Simulation summary

formula, case, method, remark, a_iso(²⁷Al) [MHz], ²⁷Al anisotropic hyperfine constant b (A∥ = a + 2b) [MHz]
alpha-Al2O3, "complex formed by a fluorine-on-oxygen substitution and a vacancy on the aluminum sublattice (F(O)–V(Al)), charge -1, spin 1/2, about C1 symmetry, nucleus: Al with 6 O at 1.75 to 2.08 Å, 1.94 Å from the atom with the most spin", HSE, the isotropic part lacks core polarization, -15.2, 1.27
wurtzite AlN, "complex formed by an oxygen-on-nitrogen substitution and a vacancy on the aluminum sublattice (O(N)–V(Al)), charge 0, spin 1, about Cs symmetry, nucleus: Al with 4 N at 1.88 to 1.89 Å, 1.88 Å from the atom with the most spin, mean of 2 alike", PBEsol on HSE06 geometries, the isotropic part lacks core polarization, -9.40, 0.67